[r²SCAN with spin–orbit coupling] hexagonal TiCrNi6 (space group P-6m2): orbital moment of Cr for c-axis magnetisation = 0.011 Bohr magnetons, m_orb(Cr) for M ∥ a = 0.007 Bohr magnetons
[r²SCAN with spin–orbit coupling] rhombohedral MgMnPt4Al2 (space group R-3m): orbital moment of Mn for c-axis magnetisation = 0.017 Bohr magnetons, m_orb(Mn) for M ∥ a = 0.019 Bohr magnetons
[r²SCAN with spin–orbit coupling] tetragonal MnCu3 (space group I4/mmm): orbital moment of Mn for c-axis magnetisation = 0.011 Bohr magnetons, m_orb(Mn) for M ∥ a = 0.011 Bohr magnetons
[r²SCAN with spin–orbit coupling] MnNi15Sb4 (space group P4/mmm): orbital moment of Mn for c-axis magnetisation = 0.015 Bohr magnetons, m_orb(Mn) for M ∥ a = 0.016 Bohr magnetons
[r²SCAN with spin–orbit coupling] monoclinic CuNiMnSe3 (space group P2_1/m): m_L(Cu) with the spin axis along [1 0 0.74] = 0.004 Bohr magnetons, m_L(Ni) with the spin axis along [1 0 0.74] = 0.067 Bohr magnetons, m_L(Mn) with the spin axis along [1 0 0.74] = 0.024 Bohr magnetons, orbital moment μ_L of Cu with magnetisation parallel to [3 0 −2] = 0.003 Bohr magnetons, orbital moment μ_L of Ni with magnetisation parallel to [3 0 −2] = 0.059 Bohr magnetons, orbital moment μ_L of Mn with magnetisation parallel to [3 0 −2] = 0.021 Bohr magnetons
[r²SCAN with spin–orbit coupling] CoPtGe (space group P21/m): orbital moment μ_L of Co with magnetisation parallel to [201] = 0.062 Bohr magnetons, orbital moment μ_L of Pt with magnetisation parallel to [201] = 0.009 Bohr magnetons, orbital moment μ_L of Ge with magnetisation parallel to [201] = 0.000 Bohr magnetons, m_L(Co) with the spin axis along [1 0 −0.94] = 0.054 Bohr magnetons, m_L(Pt) with the spin axis along [1 0 −0.94] = 0.012 Bohr magnetons, m_L(Ge) with the spin axis along [1 0 −0.94] = 0.002 Bohr magnetons
[r²SCAN with spin–orbit coupling] tetragonal MnCoRh2 (space group P4/mmm): orbital moment of Mn for c-axis magnetisation = 0.019 Bohr magnetons, orbital moment of Rh for c-axis magnetisation = 0.064 Bohr magnetons, m_orb(Mn) for M ∥ a = 0.018 Bohr magnetons, m_orb(Rh) for M ∥ a = 0.058 Bohr magnetons
[r²SCAN with spin–orbit coupling] monoclinic lithium manganese hydroxysulfate (space group P2_1/c): Mn orbital moment for magnetization along the b axis = 0.002 Bohr magnetons, m_L(Mn) with the spin axis along [1 0 0.69] = 0.002 Bohr magnetons
[r²SCAN with spin–orbit coupling] SrMnOS (space group Cmc21): orbital moment μ_L of Mn with magnetisation parallel to [3 −2 0] = 0.003 Bohr magnetons, orbital moment of Mn for c-axis magnetisation = 0.004 Bohr magnetons
[r²SCAN with spin–orbit coupling] hexagonal Mg2Fe3Ge (space group P6_3/mmc): orbital moment of Fe for c-axis magnetisation = 0.048 Bohr magnetons, m_orb(Fe) for M ∥ a = 0.061 Bohr magnetons
[r²SCAN with spin–orbit coupling] Ca2MnWO6 (space group R3): m_L(Mn) with the spin axis along [−0.36 1 0.02] = 0.004 Bohr magnetons, m_L(Mn) with the spin axis along [1 0.74 −0.16] = 0.005 Bohr magnetons
[r²SCAN with spin–orbit coupling] tetragonal LaMnGa6 (space group P4/mmm): orbital moment of Mn for c-axis magnetisation = 0.005 Bohr magnetons, m_orb(La) for M ∥ a = -0.006 Bohr magnetons, m_orb(Mn) for M ∥ a = 0.023 Bohr magnetons
[r²SCAN with spin–orbit coupling] CoZn2Ga (space group Pmmn): m_L(Co) with the spin axis along [−0.46 0 1] = 0.058 Bohr magnetons, Co orbital moment for magnetization along the b axis = 0.048 Bohr magnetons
[r²SCAN with spin–orbit coupling] ZrCo2Ni (space group P4/mmm): orbital moment of Zr for c-axis magnetisation = 0.000 Bohr magnetons, orbital moment of Ni for c-axis magnetisation = 0.007 Bohr magnetons, m_orb(Zr) for M ∥ a = -0.009 Bohr magnetons
[r²SCAN with spin–orbit coupling] tetragonal Fe2Co2NiIrAl2 (space group P-4m2): orbital moment of Fe for c-axis magnetisation = 0.065 Bohr magnetons, orbital moment of Ir for c-axis magnetisation = 0.060 Bohr magnetons, orbital moment of Al for c-axis magnetisation = -0.003 Bohr magnetons, orbital moment μ_L of Fe with magnetisation parallel to [110] = 0.061 Bohr magnetons, orbital moment μ_L of Ni with magnetisation parallel to [110] = 0.039 Bohr magnetons
[r²SCAN with spin–orbit coupling] tetragonal FePd6Cu (space group P4/mmm): orbital moment of Fe for c-axis magnetisation = 0.069 Bohr magnetons, m_orb(Fe) for M ∥ a = 0.061 Bohr magnetons